Relaxed structures from a DFT study of C on As's site at the B core of the 90° Shockley partial in BAs (F-43m)

They can include metastable forms and reference structures, such as a clean host or a free molecule. Learned potentials proposed many of the starting structures, and made any amorphous part.

The defect in the dipole's cell (As287B288C, charge +1), relaxed in r2SCAN:
576
Lattice="16.5858 -16.6472 0.0114 18.557 16.6472 -0.0169 0 0 13.5337" pbc="T T T"
As 17.333 -14.205 0.027
B 19.251 -13.496 0.027
As 13.288 -11.438 0.018
As 19.163 -11.424 0.019
B 15.243 -10.735 0.019
B 21.084 -10.708 0.015
As 9.28 -8.676 0.017
As 15.206 -8.65 0.014
As 21.051 -8.654 0.01
B 17.165 -7.965 0.012
As 17.182 -5.886 0.011
As 22.995 -5.923 0.004
B 24.941 -5.268 0.021
B 7.258 -5.165 0.011
B 13.261 -5.166 0.007
B 19.147 -5.203 0.007
As 24.969 -3.216 0.029
As 30.643 -3.228 -0.003
As 7.194 -3.071 0.006
As 13.339 -3.073 0.01
As 19.226 -3.128 0.008
B 21.199 -2.451 -0.001
B 3.215 -2.431 0.027
B 15.354 -2.408 0.007
As 15.57 -0.332 0.022
B 0.988 0.353 0.035
B 17.555 0.353 0.001
As 17.783 2.426 0.008
As 29.999 2.377 0.017
As 6.5 2.481 0.016
B 25.822 3.014 0.035
B 19.774 3.118 0.004
B 31.941 3.13 0.012
B 13.992 3.191 -0.001
As 25.845 5.134 0.016
As 14.003 5.232 0.044
As 19.877 5.193 0.007
As 8.395 5.279 -0.006
B 27.838 5.847 0.005
B 15.969 5.903 0.024
B 21.864 5.874 0.009
As 10.282 7.911 0.037
As 16.039 7.958 0.01
As 21.901 7.961 0.007
B 12.189 8.636 0.02
B 17.983 8.655 0.005
B 23.872 8.655 0.012
As 12.184 10.67 0.033
As 17.971 10.727 0.003
As 23.859 10.753 0.005
B 14.103 11.369 -0.003
B 19.91 11.429 0.003
As 19.836 13.507 0.003
B 15.941 14.177 -0.006
B 26.909 -2.586 0.108
As 2.99 -0.34 0.067
B 6.747 0.395 0.087
As 12.045 2.633 0.056
B 11.603 0.637 0.321
B 10.41 5.841 0.26
As 27.214 -0.59 0.411
B 9.957 0.627 1.011
As 29.491 -0.557 1.545
As 9.37 2.615 1.534
As 10.304 -2.997 1.591
B 7.376 5.955 1.642
As 14.411 -14.212 1.713
B 16.341 -13.499 1.716
As 16.242 -11.425 1.71
As 22.053 -11.403 1.697
B 12.258 -10.779 1.708
B 18.182 -10.731 1.708
As 12.237 -8.666 1.7
As 18.143 -8.658 1.704
As 23.947 -8.661 1.679
B 8.289 -7.961 1.71
B 14.212 -7.964 1.706
B 20.086 -7.965 1.701
B 25.891 -8.008 1.694
As 25.881 -5.985 1.705
As 14.23 -5.866 1.705
As 20.101 -5.9 1.7
As 8.29 -5.835 1.698
B 16.214 -5.19 1.703
B 22.051 -5.223 1.695
B 10.279 -5.118 1.651
As 22.115 -3.156 1.697
As 4.242 -3.104 1.72
As 16.295 -3.108 1.706
B 29.703 -2.584 1.697
B 24.068 -2.498 1.713
B 6.199 -2.366 1.731
B 18.285 -2.426 1.698
B 12.381 -2.336 1.68
As 18.479 -0.351 1.69
As 24.238 -0.413 1.681
B 20.481 0.341 1.665
B 33.232 0.348 1.686
B 14.69 0.374 1.722
As 20.737 2.41 1.689
As 3.646 2.451 1.712
As 14.885 2.45 1.7
B 28.873 2.984 1.705
B 16.849 3.128 1.697
B 22.775 3.074 1.691
B 5.528 3.192 1.691
B 11.164 3.638 1.65
As 28.828 5.122 1.696
As 16.943 5.2 1.697
As 22.851 5.166 1.696
C 11.204 5.304 1.692
B 12.809 5.831 1.689
B 24.855 5.833 1.717
B 18.911 5.89 1.696
As 13.107 7.91 1.704
As 18.958 7.966 1.696
As 24.875 7.955 1.703
B 15.053 8.617 1.696
B 20.918 8.66 1.696
As 15.056 10.688 1.697
As 20.907 10.745 1.696
B 16.982 11.404 1.693
B 22.862 11.455 1.697
As 16.914 13.479 1.688
B 18.827 14.194 1.693
As 18.617 16.289 1.699
B 27.808 -5.323 1.753
As 27.801 -3.296 1.798
As 12.724 -0.257 1.768
B 3.965 0.373 1.772
As 26.737 2.313 1.776
As 6.032 -0.269 1.871
B 26.194 0.282 1.938
As 9.841 -0.216 3.023
B 10.412 5.853 3.084
B 8.358 3.279 3.237
B 9.402 -2.285 3.287
As 32.279 -0.384 3.345
B 23.303 0.301 3.343
B 30.237 0.31 3.317
As 11.997 2.549 3.331
As 8.404 5.29 3.272
As 10.283 7.921 3.342
As 17.337 -14.204 3.408
B 19.252 -13.492 3.41
As 13.284 -11.445 3.399
As 19.161 -11.426 3.402
B 15.24 -10.74 3.399
B 21.085 -10.725 3.391
As 9.278 -8.68 3.399
As 15.205 -8.656 3.396
As 21.048 -8.669 3.39
B 17.165 -7.968 3.394
B 22.981 -7.989 3.373
B 11.249 -7.949 3.387
As 17.183 -5.89 3.393
As 22.98 -5.95 3.385
As 11.256 -5.828 3.369
B 24.922 -5.326 3.388
B 13.25 -5.151 3.396
B 19.146 -5.204 3.39
B 7.308 -5.109 3.399
As 24.932 -3.307 3.397
As 30.641 -3.212 3.407
As 19.225 -3.131 3.388
As 7.296 -2.972 3.393
As 13.307 -3.05 3.404
B 3.197 -2.436 3.403
B 15.338 -2.401 3.401
B 21.189 -2.448 3.384
As 21.35 -0.372 3.369
As 2.972 -0.342 3.418
As 15.551 -0.326 3.437
B 0.996 0.355 3.394
B 11.775 0.44 3.425
B 17.56 0.354 3.405
As 17.788 2.427 3.389
As 23.711 2.361 3.413
As 29.968 2.385 3.378
As 6.479 2.551 3.395
B 19.781 3.116 3.383
B 31.929 3.12 3.38
B 13.957 3.152 3.384
As 25.84 5.128 3.434
As 13.987 5.21 3.351
As 19.882 5.194 3.384
B 27.838 5.84 3.397
B 15.96 5.888 3.365
B 21.87 5.877 3.386
As 16.032 7.948 3.382
As 21.909 7.97 3.386
B 12.193 8.635 3.39
B 17.978 8.65 3.384
B 23.887 8.672 3.391
As 12.19 10.663 3.419
As 17.966 10.722 3.384
As 23.885 10.784 3.385
B 14.1 11.378 3.394
B 19.905 11.424 3.385
As 19.826 13.5 3.382
B 15.938 14.179 3.378
B 26.828 -2.598 3.506
B 25.811 3.008 3.477
B 6.925 0.558 3.7
As 26.514 -0.595 3.811
B 8.566 0.559 4.407
As 24.225 -0.57 4.928
As 9.191 2.522 4.924
As 10.289 -2.996 5.038
B 33.223 0.347 5.049
B 11.132 3.182 5.049
As 11.179 5.233 4.99
B 7.422 5.946 5.001
As 14.397 -14.215 5.092
B 16.333 -13.505 5.098
As 16.238 -11.43 5.094
As 22.071 -11.395 5.079
B 12.282 -10.746 5.09
B 18.178 -10.736 5.092
As 18.139 -8.664 5.088
As 23.954 -8.666 5.057
As 12.252 -8.649 5.08
B 8.287 -7.966 5.091
B 14.221 -7.955 5.086
B 20.082 -7.975 5.081
B 25.899 -8.033 5.056
As 25.888 -5.988 5.081
As 14.237 -5.864 5.082
As 20.092 -5.914 5.082
As 8.289 -5.843 5.086
B 27.813 -5.313 5.119
B 16.22 -5.19 5.083
B 22.037 -5.247 5.075
B 10.272 -5.119 5.064
As 22.084 -3.197 5.077
As 4.222 -3.124 5.087
As 16.305 -3.111 5.084
B 24.025 -2.585 5.073
B 29.662 -2.51 5.087
B 6.158 -2.371 5.084
B 18.293 -2.425 5.081
B 12.331 -2.329 5.111
As 29.48 -0.414 5.055
As 18.492 -0.35 5.089
B 20.472 0.346 5.069
B 3.847 0.37 5.125
B 14.568 0.379 5.138
As 14.869 2.445 5.083
As 20.725 2.417 5.081
As 3.645 2.458 5.092
B 16.843 3.123 5.075
B 22.744 3.096 5.083
B 28.955 3.088 5.097
B 5.537 3.21 5.088
As 16.93 5.197 5.066
As 22.841 5.179 5.083
As 28.878 5.176 5.084
B 13.117 5.89 5.073
B 18.905 5.886 5.07
B 24.841 5.857 5.101
As 13.144 7.944 5.081
As 18.955 7.961 5.075
As 24.869 7.964 5.087
B 15.08 8.634 5.076
B 20.916 8.653 5.077
As 15.072 10.69 5.076
As 20.902 10.737 5.075
B 16.991 11.414 5.075
B 22.854 11.441 5.076
As 16.923 13.488 5.071
B 18.837 14.199 5.074
As 18.632 16.292 5.063
As 27.799 -3.28 5.159
As 5.798 -0.29 5.176
As 12.487 -0.231 5.229
As 26.986 2.347 5.166
B 27.53 0.305 5.326
As 8.674 -0.266 6.409
As 11.269 -5.848 6.75
B 9.134 -2.328 6.666
As 21.428 -0.381 6.728
As 32.358 -0.375 6.75
B 23.482 0.301 6.7
B 30.415 0.305 6.717
As 23.75 2.37 6.745
B 8.356 3.254 6.656
As 8.338 5.277 6.71
B 10.263 5.938 6.715
As 17.335 -14.203 6.793
B 19.253 -13.496 6.793
As 13.289 -11.438 6.785
As 19.17 -11.424 6.782
B 15.244 -10.735 6.787
B 21.097 -10.708 6.771
As 9.28 -8.676 6.784
As 21.055 -8.655 6.773
As 15.206 -8.65 6.781
B 11.254 -7.959 6.769
B 17.167 -7.965 6.78
B 22.993 -7.974 6.754
As 17.183 -5.886 6.779
As 22.997 -5.927 6.767
B 24.946 -5.282 6.777
B 7.255 -5.171 6.778
B 13.261 -5.165 6.772
B 19.148 -5.204 6.775
As 24.971 -3.225 6.792
As 30.643 -3.226 6.762
As 7.19 -3.08 6.771
As 13.338 -3.072 6.771
As 19.227 -3.128 6.775
B 21.199 -2.452 6.766
B 3.216 -2.43 6.793
B 15.353 -2.409 6.772
As 2.99 -0.339 6.835
As 15.569 -0.333 6.785
B 0.989 0.355 6.802
B 6.743 0.39 6.849
B 17.553 0.354 6.766
As 17.782 2.427 6.771
As 29.999 2.377 6.784
As 6.499 2.48 6.776
As 12.058 2.559 6.786
B 25.821 3.014 6.802
B 19.773 3.118 6.769
B 31.942 3.13 6.779
B 13.994 3.18 6.769
As 25.844 5.133 6.784
As 14.069 5.229 6.772
As 19.873 5.193 6.768
B 27.837 5.847 6.773
B 16.011 5.903 6.768
B 21.861 5.874 6.773
As 10.26 7.965 6.752
As 16.049 7.964 6.771
As 21.899 7.96 6.773
B 12.196 8.631 6.776
B 17.99 8.659 6.769
B 23.87 8.653 6.778
As 12.186 10.671 6.796
As 17.975 10.731 6.768
As 23.857 10.75 6.771
B 14.106 11.371 6.762
B 19.913 11.431 6.769
As 19.837 13.509 6.77
B 15.943 14.178 6.761
B 26.909 -2.588 6.874
B 11.601 0.575 7.058
As 27.214 -0.591 7.178
B 9.948 0.564 7.761
As 29.491 -0.558 8.311
As 9.328 2.538 8.296
As 23.944 -8.658 8.446
B 10.278 -5.121 8.417
As 10.302 -3.002 8.358
B 12.381 -2.346 8.448
As 24.239 -0.418 8.447
B 20.48 0.341 8.432
B 11.18 3.306 8.446
B 7.383 5.961 8.41
As 14.413 -14.211 8.48
B 16.343 -13.499 8.483
As 16.247 -11.425 8.477
As 22.058 -11.402 8.463
B 12.258 -10.779 8.475
B 18.19 -10.731 8.475
As 12.237 -8.665 8.467
As 18.147 -8.658 8.471
B 8.288 -7.963 8.477
B 14.212 -7.962 8.473
B 20.091 -7.967 8.467
B 25.888 -8.017 8.461
As 25.882 -5.989 8.472
As 14.229 -5.863 8.472
As 20.104 -5.902 8.466
As 8.289 -5.838 8.465
B 27.81 -5.327 8.52
B 16.213 -5.19 8.47
B 22.055 -5.227 8.462
As 22.117 -3.159 8.463
As 4.243 -3.104 8.487
As 16.294 -3.107 8.473
B 29.703 -2.584 8.464
B 24.071 -2.507 8.48
B 6.2 -2.367 8.498
B 18.284 -2.425 8.465
As 18.478 -0.35 8.456
As 12.727 -0.273 8.533
B 33.234 0.349 8.453
B 3.967 0.374 8.539
B 14.691 0.368 8.488
As 26.737 2.313 8.543
As 14.892 2.444 8.467
As 20.736 2.411 8.455
As 3.649 2.452 8.479
B 28.872 2.984 8.472
B 16.855 3.128 8.464
B 22.774 3.074 8.458
B 5.531 3.192 8.457
As 28.827 5.123 8.463
As 16.956 5.199 8.464
As 22.848 5.166 8.463
As 11.208 5.307 8.461
B 24.852 5.833 8.484
B 13.143 5.933 8.461
B 18.918 5.891 8.462
As 13.16 7.97 8.471
As 18.961 7.967 8.463
As 24.873 7.954 8.47
B 15.09 8.655 8.463
B 20.92 8.661 8.463
As 15.074 10.711 8.464
As 20.908 10.745 8.463
B 16.994 11.418 8.46
B 22.863 11.455 8.464
As 16.92 13.487 8.455
B 18.831 14.2 8.46
As 18.62 16.292 8.467
As 27.801 -3.298 8.565
As 6.034 -0.27 8.638
B 26.194 0.28 8.705
As 9.846 -0.234 9.798
B 8.36 3.276 10.016
B 22.985 -7.991 10.147
As 11.256 -5.827 10.137
B 9.402 -2.295 10.06
As 21.349 -0.372 10.135
As 32.28 -0.382 10.112
B 23.303 0.3 10.108
B 30.238 0.31 10.084
As 29.968 2.386 10.145
As 12.022 2.488 10.141
B 31.93 3.12 10.146
As 8.346 5.294 10.091
As 19.829 13.503 10.15
B 15.94 14.18 10.145
As 17.34 -14.203 10.176
B 19.255 -13.491 10.178
As 13.285 -11.445 10.165
As 19.169 -11.426 10.172
B 15.242 -10.74 10.165
B 21.098 -10.725 10.167
As 9.278 -8.68 10.166
As 15.206 -8.655 10.162
As 21.051 -8.67 10.16
B 17.167 -7.968 10.161
B 11.249 -7.949 10.155
As 22.982 -5.952 10.155
As 17.184 -5.89 10.159
B 24.927 -5.337 10.165
B 19.147 -5.205 10.156
B 7.307 -5.11 10.167
B 13.25 -5.15 10.165
As 24.935 -3.314 10.167
As 30.642 -3.21 10.175
As 19.225 -3.131 10.154
As 7.296 -2.974 10.162
As 13.306 -3.048 10.177
B 3.199 -2.434 10.171
B 15.338 -2.402 10.169
B 21.189 -2.449 10.15
As 2.975 -0.341 10.186
As 15.551 -0.327 10.207
B 0.999 0.357 10.162
B 11.787 0.403 10.208
B 17.56 0.355 10.173
As 17.789 2.428 10.159
As 23.711 2.361 10.179
As 6.478 2.553 10.168
B 25.811 3.007 10.243
B 13.971 3.146 10.152
B 19.782 3.116 10.151
As 25.839 5.128 10.201
As 14.057 5.21 10.157
As 19.879 5.195 10.157
B 27.837 5.84 10.163
B 16.004 5.89 10.154
B 21.868 5.877 10.156
B 10.265 5.961 10.175
As 10.261 7.982 10.163
As 16.044 7.955 10.156
As 21.908 7.97 10.154
B 12.2 8.632 10.169
B 17.986 8.654 10.155
B 23.886 8.672 10.158
As 12.192 10.665 10.189
As 17.971 10.727 10.152
As 23.884 10.784 10.153
B 14.104 11.381 10.163
B 19.908 11.426 10.153
B 26.828 -2.6 10.274
B 6.929 0.56 10.468
As 26.514 -0.596 10.578
B 8.572 0.56 11.178
As 24.225 -0.57 11.693
As 9.194 2.525 11.7
As 23.954 -8.664 11.841
As 12.252 -8.649 11.847
B 20.082 -7.975 11.85
As 20.092 -5.914 11.85
B 16.22 -5.19 11.85
B 22.037 -5.247 11.844
B 10.273 -5.118 11.835
As 22.084 -3.197 11.843
As 10.29 -2.994 11.812
B 24.025 -2.585 11.84
B 18.293 -2.425 11.847
As 29.48 -0.413 11.822
B 20.472 0.346 11.836
B 33.224 0.347 11.816
As 20.725 2.417 11.849
B 16.846 3.123 11.847
B 22.744 3.096 11.849
B 11.136 3.184 11.824
B 7.42 5.949 11.823
B 13.12 5.892 11.847
As 18.956 7.962 11.848
B 15.081 8.635 11.847
B 20.917 8.654 11.847
As 15.073 10.691 11.846
As 20.903 10.737 11.844
B 16.991 11.414 11.843
B 22.855 11.442 11.844
As 16.923 13.489 11.839
B 18.837 14.199 11.841
As 18.632 16.292 11.829
As 14.397 -14.215 11.858
B 16.333 -13.505 11.864
As 16.238 -11.43 11.86
As 22.071 -11.394 11.875
B 12.282 -10.747 11.856
B 18.179 -10.736 11.859
As 18.139 -8.663 11.855
B 8.287 -7.965 11.859
B 14.221 -7.955 11.852
B 25.899 -8.03 11.881
As 25.888 -5.986 11.877
As 14.237 -5.864 11.85
As 8.289 -5.842 11.854
B 27.813 -5.312 11.893
As 27.799 -3.28 11.927
As 4.224 -3.122 11.855
As 16.305 -3.111 11.852
B 29.662 -2.51 11.855
B 6.16 -2.369 11.853
B 12.332 -2.326 11.891
As 5.805 -0.288 11.946
As 18.492 -0.35 11.856
B 3.851 0.37 11.894
B 14.572 0.38 11.909
As 26.986 2.347 11.932
As 14.874 2.446 11.859
As 3.646 2.458 11.863
B 28.954 3.088 11.864
B 5.537 3.211 11.864
As 11.181 5.236 11.906
As 16.931 5.197 11.861
As 22.841 5.179 11.851
As 28.878 5.176 11.851
B 18.905 5.886 11.851
B 24.841 5.857 11.868
As 13.145 7.945 11.861
As 24.869 7.965 11.854
As 12.492 -0.224 12.02
B 27.53 0.305 12.093
As 8.688 -0.242 13.191
B 9.14 -2.312 13.44
B 8.35 3.262 13.431
B 11.255 -7.959 13.536
B 22.989 -7.971 13.529
As 11.27 -5.848 13.518
As 21.428 -0.381 13.494
As 32.357 -0.376 13.516
B 23.482 0.302 13.466
B 30.415 0.305 13.483
As 23.75 2.371 13.511
